DFT results

Ti₅Cu₆Al (space group #71), +0.8% (010) biaxial strain by r2SCAN → lattice constant a 4.232 Å, lattice constant b 6.368 Å, lattice constant c 12.57 Å, density 6.348 g/cm³, mean distance to the nearest neighbour 2.562 Å, shortest distance from Ti to its first shell of neighbours 2.573 Å
TiNb₆Pb (space group #38), at the lattice parameters of TiNb₆Ga by PBEsol → density of states within about 0.2 eV of the Fermi level 0.962 states/eV per atom